DFT results

MVS predicts that TlLiKAs (R3m) has a calculated lowest direct bandgap of 1.552 eV.
BLYP predicts that RhCo2Fe (I4/mmm) has a net magnetic moment μ of 1.5 μB per atom.
PBEsol predicts that EuAu (Cmcm) has a mean atomic volume of 26 Å3/atom.
GW (G0W0@r2SCAN) gives Pt2SnZrSe8 (P1) (+1% equibiaxial strain in (001)) a calculated band-gap energy of 1.2 eV.